Calculated properties

HSE06 gives tetragonal NiCuIn₄ (#123) an E_f of -0.14 eV/atom.
r2SCAN gives rhombohedral ZnSc₂HfO₆ (#148) (remark: without LO-TO splitting) a highest optical phonon frequency at Γ of 662 cm^-1.
r2SCAN gives tetragonal Ba₂SrMg (#123) (in the unit cell of Ba₂SrZn) a ρ × λ parallel to the c axis of 27.75 10⁻¹⁶ Ω m².
PET-MAD-S 1.6 (machine-learned potential) predicts that K4TlF5 (I4) has a lowest ω_opt(Γ) (< 0 if imaginary) of 53.82 cm^-1.